We ran DFT (LDA) on K (R-3m) and found that its N(E) within ~0.2 eV of EF is 0.804 states/eV per atom.
When SbTe (Fm-3m) (on the lattice of BiTe) is calculated with DFT-PBE (remark: doubtful), the N(E) within ~0.2 eV of EF is 0.811 states/eV per atom and the mean magnitude of the group velocity on the Fermi surface is 11.54 10⁵ m/s.
We ran DFT-PBEsol on V6GaSi (Pm-3) (-3% biaxial strain in the (001) plane) and found that its N(E) within ~0.2 eV of EF is 1.309 states/eV per atom and its mean in-plane normal stress in the tension-positive convention is -10.39 GPa.
When ordered Sb2S1.5Te1.5 (Immm) (P = 4 GPa) is calculated with DFT (LDA), the N(E) within ~0.2 eV of EF is 0.553 states/eV per atom.
When a sheet of TiSTe is calculated with rSCAN, the N(E) within ~0.2 eV of EF is 0.260 states/eV per atom.
When fluorite-type CoSi2 (Fm-3m) is calculated with DFT (LDA), the N(E) within ~0.2 eV of EF is 0.330 states/eV per atom and the mean magnitude of the group velocity on the Fermi surface is 7.755 10⁵ m/s.
When a nanosheet of NbWTe4 is calculated with WC, the N(E) within ~0.2 eV of EF is 0.703 states/eV per atom.
We ran revPBE on WBiI (P-6m2) (P = 1 GPa) and found that its N(E) within ~0.2 eV of EF is 0.930 states/eV per atom.
We ran DFT-r2SCAN on NiAs-type NbS (+1% (0001) biaxial strain) and found that its N(E) within ~0.2 eV of EF is 0.650 states/eV per atom, its mean magnitude of the group velocity on the Fermi surface is 5.367 10⁵ m/s, its energy difference ΔE with respect to the unstrained lattice is 2.211 meV per atom and its mean in-plane normal stress in the tension-positive convention is 2.768 GPa.
We ran DFT-r2SCAN on Cd2NF (P-3m1) (constrained to the Ca2NF lattice) and found that its N(E) within ~0.2 eV of EF is 0.157 states/eV per atom and its mean magnitude of the group velocity on the Fermi surface is 1.940 10⁵ m/s.
When LaVO3 (Pm-3m) is calculated with SCAN, the N(E) within ~0.2 eV of EF is 0.555 states/eV per atom.
We ran DFT-PBEsol on CeLaFe2Si2 (P4mm) (remark: doubtful) and found that its N(E) within ~0.2 eV of EF is 0.799 states/eV per atom.
When MgAg2In (Fm-3m) (constrained to the MgAg2Cd lattice) is calculated with DFT-PBE, the N(E) within ~0.2 eV of EF is 0.206 states/eV per atom and the mean magnitude of the group velocity on the Fermi surface is 14.25 10⁵ m/s.
When AlCu (C2/m) is calculated with DFT-PBE, the N(E) within ~0.2 eV of EF is 0.306 states/eV per atom and the mean magnitude of the group velocity on the Fermi surface is 9.651 10⁵ m/s.
When WNbP2Br2 (P-6m2) (+1.6% (0001) biaxial strain) is calculated with r2SCAN+rVV10, the N(E) within ~0.2 eV of EF is 0.681 states/eV per atom.
We ran DFT-r2SCAN on PtSi (F-43m) and found that its N(E) within ~0.2 eV of EF is 0.389 states/eV per atom, its mean magnitude of the group velocity on the Fermi surface is 9.949 10⁵ m/s and its E − E(Pnma) is 265.3 meV per atom.
When Ru3Pd2Ge2Si3 (Cmmm) (at 4.5 GPa) is calculated with WC, the N(E) within ~0.2 eV of EF is 0.309 states/eV per atom.
When Heusler TiRu2Al (Fm-3m) is calculated with DFT-PBE, the N(E) within ~0.2 eV of EF is 0.903 states/eV per atom, the mean magnitude of the group velocity on the Fermi surface is 3.287 10⁵ m/s, the Hill shear modulus is 93.52 GPa, the Hill-averaged Young's modulus is 244.3 GPa, the elastic stiffness c11 is 332.8 GPa and the elastic stiffness c12 is 148.4 GPa.
We ran DFT-PBEsol on ordered W0.25Mo0.75N (Fmm2) (+0.8% uniaxial strain parallel to [010]) and found that its N(E) within ~0.2 eV of EF is 0.554 states/eV per atom, its energy difference ΔE with respect to the unstrained lattice is 1.052 meV per atom and its uniaxial stress σ (positive in tension) is 4.234 GPa.
When CuGaOS (P3m1) is calculated with PW91, the N(E) within ~0.2 eV of EF is 0.308 states/eV per atom.
When BiTiO3 (Pm-3m) (P = 4 GPa) is calculated with DFT-PBEsol, the N(E) within ~0.2 eV of EF is 0.440 states/eV per atom.
When LiFeO2 (P63mc) ((0001) plane strained biaxially by +1.5%, remaining dimensions unchanged) is calculated with DFT-PBE (remark: not the ground state; doubtful), the N(E) within ~0.2 eV of EF is 0.519 states/eV per atom.
When face-centered cubic Ru is calculated with DFT (LDA), the N(E) within ~0.2 eV of EF is 1.050 states/eV per atom and the mean magnitude of the group velocity on the Fermi surface is 6.966 10⁵ m/s.
We ran DFT-PBE on A7 Sb (P = 1.5 GPa) (remark: doubtful) and found that its N(E) within ~0.2 eV of EF is 0.110 states/eV per atom.